DFT results

Q: What does r2SCAN+rVV10 give for tetragonal yttrium bismuth telluride (Y4Bi3Te) (space group I4/mmm)?
A: The C11 is 155 GPa, the C12 is 16.7 GPa, the C13 is 16.8 GPa, the C33 is 155 GPa, the C44 is 25.5 GPa and the C66 is 25.5 GPa.

Task: estimate the r2SCAN+rVV10 result for orthorhombic rubidium mercury indium sulfide (RbHg2InS4) (space group I222).
Answer: E above hull 14 meV per atom, E_coh per atom 2.85 eV per atom, crystal density 5.45 g/cm^3 and energy of formation including the spin-orbit interaction -0.702 eV per atom

Task: estimate the r2SCAN+rVV10 result for monoclinic Gd(OH)2I (space group P21/m).
Answer: V_zz(Gd) 16.5 ×10²¹ V/m², (V_xx − V_yy)/V_zz at the Gd site 0.30, magnitude of the Gd quadrupole coupling constant 508 MHz, highest nuclear quadrupole resonance frequency of gadolinium 258 MHz, V_zz(I) 16.7 ×10²¹ V/m² and (V_xx − V_yy)/V_zz at the I site 0.48

Q: What does r2SCAN+U give for monoclinic indium titanium fluoride (InTiF4) (space group C2/c)?
A: The conduction-band effective mass is 15.00 mₑ.